Simulation summary

Ca substituting for Mg (Ca_Mg) (site 1 of 2) in tetragonal Mg3HfZr12 [No. 123] (1 out of 6) was studied in r2SCAN+SOC (remark: doubtful: it includes the strain energy of another functional's geometry), where its substitution energy equals 1.71 eV.
Within LDA, the (110) surface of Li2CaI4 [C2/m] (13.0 Å film) (remark: doubtful: it includes the strain energy of another functional's geometry) is found to have a surface energy of 0.24 J/m2.
monoclinic Fe6Ga [No. 12] was studied in r2SCAN, where its lattice constant a equals 7.053 Å, its lattice constant b equals 4.073 Å, its lattice constant c equals 6.259 Å, its density equals 8.066 g/cm³, its mean distance to the nearest neighbour equals 2.438 Å and its mean distance from Ga to its 14 nearest neighbours equals 2.664 Å.
Within PET-OMAD-S (machine-learned potential), ScIrGa2 [P21/m] is found to have a volume of 16.4 Å³/atom.
Within LDA, monoclinic Nb3VO10 [No. 6] (remark: doubtful: it includes the strain energy of another functional's geometry) is found to have a formation energy of -2.87 eV/atom.
Within r2SCAN, cubic Zn3PbS4 [No. 221] is found to have a density of 5.818 g/cm³, a mean distance to the nearest neighbour of 2.667 Å, a lattice constant a of 5.333 Å, a mean distance from Pb to its 6 nearest neighbours of 2.667 Å and a mean distance from Zn to its 6 nearest neighbours of 2.667 Å.
Within PBEsol, hexagonal Ta2Mo5C3N4 [No. 187] is found to have a formation energy of -0.45 eV/atom.
Within LDA, a monoclinic ordered GaP0.5Sb0.5(0 1 0) slab [No. 12] (7.3-Å-thick slab) is found to have a work function of 4.78 eV.
BaCoSi [P4/nmm] was studied in PBEsol, where its magnetic moment equals 0.04 μB/atom.
The (100) surface of CaZn2GaAl [Imm2] (12.2 Å film) was studied in HSE06, where its theoretical band gap equals 0.00 eV.
a tetragonal MgHf2Ir3(1 0 1) slab [No. 123] (6.0-Å-thick slab) was studied in HSEsol, where its density of states within about 0.2 eV of the Fermi level equals 0.479 states/eV per atom.
Within HSE06, a monoclinic V10Co(0 0 1) slab [No. 12] (11.1-Å-thick slab) is found to have a density of states within about 0.2 eV of the Fermi level of 0.683 states/eV per atom.